Computed values

| compound | symmetry | system | functional | remark | average outward displacement of the defect's nearest neighbors [Å] | greatest distance moved by any host atom [Å] |
|---|---|---|---|---|---|---|
| As₃Ga₄N | No. 38 | neutral vacant Ga site (Va_Ga) (next to 2 N), simulation box of 32 atoms | DFT-r2SCAN | - | 0.595 | 0.599 |
| Al₂As₃In₂N | No. 38 | neutral vacant In site (Va_In) (next to 2 As and 2 N), simulation box of 32 atoms | DFT-r2SCAN | - | 0.138 | 0.393 |
| CKNS | No. 57 | neutral vacant K site (Va_K), simulation box of 32 atoms | DFT-r2SCAN | - | 0.226 | 0.276 |
| Ga₅NiSc | No. 123 | neutral Ga-on-Ni antisite defect (Ga_Ni), simulation box of 28 atoms | DFT-r2SCAN | - | 0.097 | 0.099 |
| NbTiZn₂ | No. 123 | neutral vacant Nb site (Va_Nb), simulation box of 32 atoms | DFT-r2SCAN | - | -0.045 | 0.053 |
| Pt₁₂Sn₃Ti | No. 123 | neutral Sn-on-Pt antisite defect (Sn_Pt) (site 2 of 5), simulation box of 32 atoms | DFT-r2SCAN | - | 0.001 | 0.078 |
| Ba₂GeIrPt | No. 129 | neutral vacant Ir site (Va_Ir), simulation box of 30 atoms | DFT-r2SCAN | - | -0.164 | 0.207 |
| O₆ScTi₂V | No. 146 | neutral Ti-on-Sc antisite defect (Ti_Sc), simulation box of 40 atoms | DFT-r2SCAN | doubtful | -0.048 | 0.085 |
| AgCu₃Zn₄ | No. 123 | neutral vacant Zn site (Va_Zn), simulation box of 32 atoms | DFT-r2SCAN | - | -0.032 | 0.123 |
| AlAu₃Ba₂Zn₄ | No. 115 | neutral vacant Zn site (Va_Zn) (site 2 of 3), simulation box of 40 atoms | DFT-r2SCAN | - | 0.074 | 0.118 |
| C₄TaTi₃ | No. 221 | neutral vacant C site (Va_C) (next to 6 Ti), simulation box of 32 atoms | DFT-r2SCAN | - | 0.112 | 0.112 |
| AuBa₂Pd₄Sb₃ | No. 115 | neutral vacant Sb site (Va_Sb) (5-fold site), simulation box of 30 atoms | DFT-PBEsol | - | 0.151 | 0.564 |
| cubic CsCdCl3 | Pm-3m | neutral Cs vacancy, 40-atom cell | DFT-r2SCAN | - | 0.082 | 0.082 |
| NOZr₆ | No. 148 | neutral vacant O site (Va_O), simulation box of 32 atoms | DFT-r2SCAN | - | 0.030 | 0.063 |
| C₃HfN₃Ti₅ | No. 99 | neutral vacant N site (Va_N) (site 2 of 3), simulation box of 48 atoms | DFT-r2SCAN | - | 0.094 | 0.107 |
| Au₃CuNi₂Sn₆ | No. 164 | neutral vacant Sn site (Va_Sn) (site 1 of 3), simulation box of 36 atoms | DFT-r2SCAN | - | -0.034 | 0.073 |